At the harmonic transition-state theory on rev-vdW-DF2 level, the reaction CH₃CH(CH₃)OH* → CH₃C(CH₃)OH* + H* on Ru(0001) precovered with 1.3 COD per nm² (1.59 nm² cell, cod: 1,5-cyclooctadiene) (remark: this method missed its lab check on clean surfaces' barriers; may be too fast, as any rise to the separated fragments isn't counted) shows a log10 of the forward rate constant in s⁻¹ (200 °C) of 5.0, a log10 of the forward rate constant in s⁻¹ (300 °C) of 6.3 and a log10 of the forward rate constant in s⁻¹ (400 °C) of 7.2.
At the binary-encounter-Bethe (BEB) theory on Hartree-Fock orbitals with an ωB97M-V threshold level, gaseous Te(NH2)(OtBu) (name: amido(tert-butoxo)tellurium) (remark: not checked against measurements) shows an electron-impact ionization rate coefficient (Maxwellian electrons, kT = 2 eV) of 7.9e-16 m³/s, an electron-impact ionization rate coefficient (Maxwellian electrons, kT = 3 eV) of 4.9e-15 m³/s, an electron-impact ionization rate coefficient (Maxwellian electrons, kT = 5 eV) of 2.8e-14 m³/s and an electron-impact ionization rate coefficient (Maxwellian electrons, kT = 10 eV) of 1.3e-13 m³/s.
At the optB88-vdW//rev-vdW-DF2 level, the surface reaction Mo(C₆H₆)₂_ads → Mo(C₆H₆)_ads + C₆H₆_ads on Mo(321) with an O precoverage of 10.8 × 10¹⁴ atoms/cm² (periodic surface cell of 1.67 square nanometres) (remark: the same calculation in rev-vdW-DF2 missed its lab check on clean surfaces' barriers; includes a transfer of charge that depends on the cell, and is probably overstated; an adsorbed state may be short-lived; it may split as it lands; the barrier may be far too high, as the top wasn't joined to the reactant; no saddle, as the path falls straight to the products) shows an energy of the proposed path's top above the adsorbed reactant of 2.29 eV.
According to DFT-r2SCAN, the 10 O atoms (those within 4 Å of the defect) at interstitial H (charge -1; as H on metal; nearest metals Ga at 1.9 Å, In at 1.9 Å, Ga at 3.0 Å, Ga at 3.2 Å and Ga at 3.5 Å) in amorphous indium gallium oxide with an atomic In:Ga ratio of 1:5 (remark: not checked against measurements; a learned potential made the glass; usually not the lowest form at this charge; without the cell's charged background, about 0.2 eV higher per unit of positive charge) has a mean initial-state O 1s binding-energy shift (relative to the same atoms without the defect) of 0.12 eV.
According to r2SCAN+rVV10 on rev-vdW-DF2 geometries, an ordered monolayer of the phosphonic acid C6H6F9O3P (R-PO(OH)2 → RPO3H* + ½ H2, R = 1H,1H,2H,2H-perfluorohexyl) on pristine (100) facet of Cu (surface density 2.63 molecules per nm², 1 in each cell) (remark: this kind of calculation missed its lab check; such changes were mostly too negative) has a change in work function on coating of -0.71 eV.
At the DFT-r2SCAN level, SnO2 (P42/mnm) (rutile-type structure, in tension along [100], other stresses relaxed) (remark: past the first instability in r2SCAN) shows a shortest Sn-O distance (among the unstrained crystal's neighbours, at the highest stress) of 2.05 Å and a longest Sn-O distance (among the unstrained crystal's neighbours, at the highest stress) of 2.37 Å.
At the harmonic transition-state theory on r2SCAN+rVV10//rev-vdW-DF2 level, the elementary step *RhCl → *Rh + *Cl on Rh(100) (remark: the same calculation in rev-vdW-DF2 missed its lab check on barriers) shows a log10 of the forward rate constant in s⁻¹ (200 °C) of 11.5, a log10 of the forward rate constant in s⁻¹ (300 °C) of 11.7, a log10 of the forward rate constant in s⁻¹ (400 °C) of 11.7 and a log10 of the backward rate constant in s⁻¹ (300 °C, per site at unit coverages) of 8.7.
According to r2SCAN+rVV10, a surface O atom (bonded to 2 Zr, and to P of the adsorbate; 0.2 Å above the adsorbate-free surface's top heavy atom) beside reacted PCl3 (split into Cl2P (on O and Zr) and Cl (on Zr)) on bare (1̄11) surface of monoclinic ZrO₂ (at a coverage of 0.75/nm²) (remark: other products may be lower) has a shortest bond length O-Zr of 2.25 Å, a longest bond length O-Zr of 2.36 Å and a bond length O-P (to the adsorbate) of 1.55 Å.
At the DFT-r2SCAN level, cubic Al2 Pt1 (Fm3̄m) (fluorite phase, (111)[112̄] shear deformation with the remaining strain components free to relax) shows a true shear stress (at 1.4% shear strain) of 0.58 GPa, a true shear stress (at 3.5% shear strain) of 1.49 GPa, a true shear stress (at 7% shear strain) of 3.18 GPa, a true shear stress (at 10.5% shear strain) of 5.08 GPa and a true shear stress (at 14% shear strain) of 6.59 GPa.
According to r2SCAN on r2SCAN+rVV10 geometries, the reaction Si-O + NH3 → Si-NH2 + H-O of one molecule with one Si-O bond in borosilicate glass with a 4:15 molar ratio of boron to silicon (model composition Si₃₀B₈O₇₂) (at one 1.62 Å bond in a linkage with Si–O–B angle 126°, chosen for a low saddle-point energy, nearest neighbours 4 O for the attacked Si and 1 B plus 1 Si for the leaving O) (remark: the same calculation in r2SCAN+rVV10 missed its lab check on reaction energies; the glass is a bond-switching model; other bonds change too) has a reaction energy (from the free gas and the empty glass, negative if favourable) of 0.51 eV.
According to rev-vdW-DF2, the band of the Hf-O stretch of OH bonded to Hf (mixed with the motion of the slab's own bonds; the highest in wavenumber of 3 such; one mode per cell) at the reacting site before the step Hf-O-H* + ZnEt2 → Hf-O-ZnEt* + C2H6 (earlier: HfCl4 binds at O-H and loses Cl as HCl, then H2O replaces the grafted group's Cl with OH, releasing HCl (three times)) on low-cristobalite SiO₂(101) (single-silanol coverage: 4.9 nm⁻²) (slab model with a cell area of 1.6 nm²) has a mean length of the stretching bonds of 1.925 Å.
According to harmonic transition-state theory on rev-vdW-DF2, the reaction Co(iPr-amd)2* → Co(CH3CH(CH2)NC(CH3)NCH(CH3)CH3)(iPr-amd)* + H* on Co/Si-terminated CoSi(100) precovered with 10.2 H per nm² (1.56 nm² cell, iPr-amd: N,N'-diisopropylacetamidinate) (remark: this method missed its lab check on clean surfaces' barriers; close to its periodic image, so may depend on the cell's size; may be too fast, as any rise to the separated fragments isn't counted) has a log10 of the forward rate constant in s⁻¹ (200 °C) of 5.4, a log10 of the forward rate constant in s⁻¹ (300 °C) of 6.6 and a log10 of the forward rate constant in s⁻¹ (400 °C) of 7.5.